Calculated properties

With rev-vdW-DF2, we obtain for an adatom of Se on free-standing monolayer WSe2 (2H) under 2% biaxial compression (remark: not checked against measurements) a ΔHf (neutral, Δμ_Se = 0, bulk Se reference) of 1.45 eV, a formation energy in charge state 0 with the chemical potentials at the W-rich limit of 2.17 eV and a formation energy in charge state 0 with the chemical potentials at the Se-rich limit of 1.45 eV.